| formula | symmetry | system | functional | calculated bandgap energy [eV] | expt. |
|---|---|---|---|---|---|
| ordered Ge₀.₂₅Si₀.₇₅ | #42 | -1.5% uniaxial strain along [001], other dimensions held | HSE06 | 0.6 | - |
| EuSrHfZrO₆ | #216 | at 6 GPa | PBE | 0.2 | - |
| cubic perovskite CsCdF3 | Pm-3m | - | HSE06+D3(BJ) | 5.3 | - |
| ordered SnS₀.₅Se₀.₅ | #166 | -3% biaxial strain in the (10-10) plane, other dimensions held | LDA | 0.0 | - |
| ordered Ge₀.₇₅Si₀.₂₅O₂ | #12 | -2.4% uniaxial strain along [001] | r2SCAN | 3.2 | - |
| GaP | #166 | - | PBE+D3(BJ) | 0.8 | GaP (zincblende, F-43m): band gap 2.25 eV (300 K) |
| ordered Al₀.₇₅Ga₀.₂₅Sb | #215 | at 3 GPa | GLLB-SC | 0.9 | - |
| Ga₅SbSe₂Te₇ | #156 | - | LDA | 0.0 | - |
| ordered Cd₀.₂₅Zn₀.₇₅S₀.₅Te₀.₅ | #35 | - | rSCAN | 1.1 | - |
| Pt3PdSi2 | Amm2 | +1% biaxial strain in the (010) plane | WC | 0.0 | - |
| gamma-CuI | - | -0.75% biaxial strain in the (111) plane | PBE0 | 2.9 | unstrained CuI (F-43m): band gap 3.0 eV |
| CaZrNi₆Si₄ | #191 | - | PBE | 0.0 | - |